Simulation summary

We ran VASP (HSE06 single points, Freysoldt) on three-coordinate oxygen vacancy neighboring magnesium in the polar HfO2 polymorph at a relative chemical potential Δμ(O) of −4.5 eV and found that its energy depth of the first captured electron is 1.66 eV, its photoionization energy of the first trapped electron is 2.83 eV, its U parameter of the defect centre is 0.430 eV and its EB is 1.75 eV.